MS0 run on dicobalt nitride (Co2N) (Pnnm) (remark: doubtful: it relaxed to a cell whose proportions differ from the given one's by over 8%) finished: formation energy per atom = 0.25 eV atom⁻¹
mBEEF run on Al2Ga3V3 (Pmmm) finished: formation energy per atom = -0.25 eV atom⁻¹
LDA run on Y2SnTe4 (Cm) (remark: doubtful: it includes the strain energy of another functional's geometry) finished: formation energy per atom = -1.03 eV atom⁻¹
PET-OMat-S (machine-learned potential) run on PdPtZr3Hf3 (R3) finished: formation energy per atom = -0.42 eV atom⁻¹
PET-MAD-S 1.6+D3(BJ) (machine-learned potential) run on ZnB2C8N8 (P-3m1) finished: formation energy per atom = 0.16 eV atom⁻¹
PBEsol run on Bi2NaLiTe4 (Imma), ordered Imma structure with 46% unlike-atom pairs finished: formation energy per atom = -0.51 eV atom⁻¹
optB88-vdW run on Ca2PdGa3Al4 (P-4m2) finished: formation energy per atom = -0.49 eV atom⁻¹
LAK run on Ni2Mg (Fd-3m) (remark: doubtful: it includes the strain energy of another functional's geometry) finished: formation energy per atom = -0.06 eV atom⁻¹; vs observed: Ni2Mg (Ni2Mg type (C36), P63/mmc): formation enthalpy = -55.3 kJ/mol (298 K)
BEEF-vdW run on MoV2Se6 (P-1) (remark: doubtful: it includes the strain energy of another functional's geometry) finished: formation energy per atom = -0.57 eV atom⁻¹
HSE06 run on Sn2ScLiO6 (R3) finished: formation energy per atom = -2.26 eV atom⁻¹
OFR2 run on MoSi2 (Cmcm) (remark: doubtful: it includes the strain energy of another functional's geometry) finished: formation energy per atom = -0.18 eV atom⁻¹; vs observed: MoSi2 (tetragonal, I4/mmm): formation enthalpy = -131.5 kJ/mol, or -0.4543 eV/atom
r2SCAN run on Cu4NiRh5 (P3m1) finished: formation energy per atom = 0.09 eV atom⁻¹
vdW-DF2 run on MnZnO3 (Cmcm) (remark: doubtful: it includes the strain energy of another functional's geometry) finished: formation energy per atom = -1.65 eV atom⁻¹
MACE-MPA-0 (machine-learned potential) run on AgCo7 (P-6m2) finished: formation energy per atom = 0.21 eV atom⁻¹
SevenNet-l3i5 (machine-learned potential) run on RuSr3O6 (R-3) finished: formation energy per atom = -2.10 eV atom⁻¹
r2SCAN run on Al12Ru3Fe (Amm2) finished: formation energy per atom = -0.45 eV atom⁻¹
optPBE-vdW run on Al2In3BP6 (P3m1) finished: formation energy per atom = -0.22 eV atom⁻¹
SCAN run on Hg5Se4Te (Immm) (remark: doubtful: it includes the strain energy of another functional's geometry) finished: formation energy per atom = -0.04 eV atom⁻¹
PET-MAD-S 1.6 (machine-learned potential) run on Ru4AuGa5 (P4/mmm) finished: formation energy per atom = -0.31 eV atom⁻¹
r2SCAN run on SbS3 (Cmcm) (remark: doubtful: it includes the strain energy of another functional's geometry) finished: formation energy per atom = -0.01 eV atom⁻¹
mBEEF run on NaLuRhSb (P-43m) (remark: doubtful: it includes the strain energy of another functional's geometry) finished: formation energy per atom = -0.50 eV atom⁻¹
MS-PBEl run on Ga4CoSc5 (P4/mmm) (remark: doubtful: it includes the strain energy of another functional's geometry) finished: formation energy per atom = -0.59 eV atom⁻¹
r2SCAN+rVV10 run on FeW4 (I4/m) (remark: doubtful: it includes the strain energy of another functional's geometry) finished: formation energy per atom = 0.16 eV atom⁻¹
r2SCAN run on PbPdHf (F-43m) finished: formation energy per atom = -0.53 eV atom⁻¹
PBEsol run on CoNi2Sn3 (P-3m1) finished: formation energy per atom = 0.00 eV atom⁻¹
LDA run on FeCo6Sb (P4/mmm) (remark: doubtful: it includes the strain energy of another functional's geometry) finished: formation energy per atom = 0.10 eV atom⁻¹
PBEsol run on RuGe (C2/m) finished: formation energy per atom = -0.12 eV atom⁻¹
MS-B86bl run on Sc2Te (P63mc) finished: formation energy per atom = -0.62 eV atom⁻¹
r2SCAN+D3(BJ) run on Y4Bi2Se9 (P-1) finished: formation energy per atom = -1.58 eV atom⁻¹
PBEsol run on MoTa3N2 (P-3m1), ordered P-3m1 structure with 12% unlike-atom pairs finished: formation energy per atom = -0.75 eV atom⁻¹
MACE-MPA-0 (machine-learned potential) run on Pb2SeS (P4/mmm) finished: formation energy per atom = -0.55 eV atom⁻¹
r2SCAN+D3(BJ) run on C3H9ClPb (P21/m) finished: formation energy per atom = -0.18 eV atom⁻¹